1. Ge6Si6SeN15 (R3): RPBE (remark: doubtful) highest spin moment of any atom 0.024 μB